Computed values

## non-crystalline InGaZnO4 formed by cooling at 3 kelvin per picosecond, O atom (bonded to 2 In and 2 Zn; 3.62 Å from the defect) at an O vacancy holding one H (charge +1; as H on metal; the missing O was bonded to 2 Ga and 1 Zn; nearest metals Ga at 1.8 Å, Ga at 2.0 Å, Zn at 2.7 Å, Zn at 2.9 Å and Zn at 3.2 Å)
HSE06 on r2SCAN geometries results
remark: such values missed their lab check; a learned potential made the glass
¹⁷O C_Q: -1.56 MHz

## slab model of the monoclinic Hf0.5Zr0.5O2 (111) surface (P21/c, free-standing, 6 cation layers), alternating Hf and Zr planes, bare surfaces
PBEsol on r2SCAN+rVV10 geometries results
remark: not checked against measurements
specific surface energy (mean of both faces): 1.34 J/m2
energy measured from that of the bulk P21/c monoclinic structure: 341.6 meV per cation
size of the vacuum-level shift from one face to the other: 0.01 eV

## MgCl⁻ formation by electron attachment to gas-phase MgClI with loss of a neutral iodine atom
r2SCAN-D4//ωB97X-D3(BJ) results
remark: not checked against measurements
thermodynamic threshold (T = 0 K): 1.96 eV

## [NiF2(H2O)4]⁺(aq), oct., spin mult. 2
ωB97M-V/SMD//B3LYP-D4 with no outer waters results
Ni–F Wiberg bond index (min): 0.44
maximum Ni–F Wiberg bond index: 0.45
Wiberg bond order between Ni and coordinated water: 0.24

## reaction of the OH⁻ anion with Ge(SiH3)2(OH)–SiH3 (model compound for SiGe) that cleaves the Ge–Si linkage in water, 3 additional explicit water molecules, 1 M etchant, associative pathway, not the lowest path found
PBE0-D3(BJ)/SMD//B3LYP-D4 results
remark: this method missed its lab check; rough, as a constrained structure stands in for a saddle; ωB97M-V's barriers for Ge and SiGe are far above those from measured etch rates
overall free-energy barrier ΔG‡ (25 °C, largest climb from the reactants or any earlier minimum): 90.6 kJ/mol

## gas-phase electron-impact dissociative ionization CF3CH2CHF2 + e⁻ → H⁺ + CHF2CHCF3 + 2e⁻, parent molecule: 1,1,1,3,3-pentafluoropropane
CCSD(T)//ωB97X-D3(BJ) results
thermodynamic threshold (T = 0 K): 18.07 eV

## CFO on Rh(111)
RPBE//rev-vdW-DF2 results
remark: the same calculation in rev-vdW-DF2 missed its lab check
energy of formation from H2O(g), CH4(g), HF(g) and H2(g): 2.30 eV

## O interstitial in 1:3:6 (In:Ga:Zn) amorphous In-Ga-Zn oxide, site with a peroxide configuration at q = 0, O–Ga and O–Zn bonds of 1.88 and 2.04 Å on one O and 1.99 and 2.00 Å on the other, respectively
r²SCAN results
remark: a learned potential made the glass; not checked against measurements, and a related check on crystals missed; a single hole may be bound too weakly; one site in one model; a lower form of another sort isn't counted
effective Hubbard correlation energy U of the defect: -0.51 eV

## isolated Be⁰–Kr⁰ atom pair, most stable electronic state found
scalar-relativistic r2SCAN results
ΔE from the lowest to the next-lowest electronic configuration found at R = 1.8 Å: 0.63 eV
ΔE from the lowest to the next-lowest electronic configuration found at R = 2 Å: 0.84 eV

## F-covered AlN(0001) (3 F per 4 topmost Al), surface Al atom (bonded to F and 3 N; 1.8 Å below the adsorbate-free surface's top heavy atom; Al-F 1.80 Å, Al-N 1.88 Å) beside reacted HCl (split into Cl (on Al) and H (on F)), coverage = 1.00/nm2
HSE06 ΔSCF on r2SCAN+rVV10 geometries results
remark: its lab check passed, but had no case like this; the slab has an unscreened polarization field; the slab's own field lowers the top's lines by roughly 0.55 eV against the substrate's; its calibration, in a metal, may not carry over; other products may be lower
binding energy Eb of the aluminum 2p3/2 level with respect to the vacuum level of the surface without adsorbates (calibrated to one measured line): 80.60 eV

## HfCl4 adsorbed on bare Si(111), with adatoms and rest atoms (2×2), coverage 0.65 per nm², intact
r2SCAN+rVV10 results
remark: partly dissociated, with a bond stretched by over 18%; at best metastable, as a reacted form is lower in r2SCAN+rVV10
d_min(Hf_ads-Si_surf): 2.73 Å
d_min(Cl_ads-Si_surf): 2.25 Å
maximum change in Hf–Cl bond length upon adsorption: 0.419 Å

## initially bare Ni(111), after adsorbing 1.6 S per nm², reaction H2S(g) → S(surface) + H2(g), 0.62 nm² cell
r2SCAN+rVV10 results
remark: this method missed its lab check; its electronic state is in doubt
mean reaction energy between zero coverage and this coverage: -2.03 eV

## noncentrosymmetric orthorhombic Pca2₁ polymorph of ZrO2, lattice-matched to the polar phase's (111) plane under -3% biaxial strain, in its own preferred orientation by energy
HSE06 on r2SCAN+rVV10 geometries results
remark: not checked against measurements
calculated band-gap energy: 5.59 eV

## amorphous SiO2 with 4.1 OH per 100 Å² of surface, reaction O-H* + MoOF4 → O-MoOF3* + HF at a full inhibitor layer of acetic acid (bound by AcOH + OH* → C2H3O2* + H2O; 3.4 per nm²), in-plane cell area 1.45 nm²
r2SCAN+rVV10 results
remark: not checked against measurements; one patch of a glass that a learned potential made; the slab has a lower form
apparent activation energy relative to the separated reactants: 0.66 eV
transition-state energy relative to the adsorbed state: 1.79 eV
ΔE‡ shift of the TS level by the inhibitor (inhibited − uninhibited, best site on each): 1.25 eV
ΔEr for forming the adsorbed products from the non-interacting reactants: -0.32 eV
E(separated products) − E(separated reactants): 0.07 eV

## C dangling bond (backed by three Si, a C adatom over a second-layer C) with N in place of the C near the interface of SiO2 on the polar faces of 4H-SiC, 0.4 Å deep in amorphous SiO2 measured from interface 1, SiO2 on the (0001) Si face of 4H-SiC
HISS results
remark: one site in one model; shallow levels aren't counted; includes a wider rearrangement of the stack
favoured charge state with the Fermi energy at the 4H-SiC VBM: 2 e
thermodynamically stable charge state with the Fermi level at the 4H-SiC CBM: -1 e

## O interstitial in 5:1:6 (In:Ga:Zn) amorphous In-Ga-Zn oxide, mean over sites, Fermi level at the conduction band minimum, against ½O2
HSE06 (relaxed in HSE06) results
remark: a learned potential made the glass; not checked against measurements, and a related check on crystals missed
defect formation energy, q = 0: 0.79 eV
defect formation energy, q = -1: 0.49 eV
defect formation energy, q = -2: -0.65 eV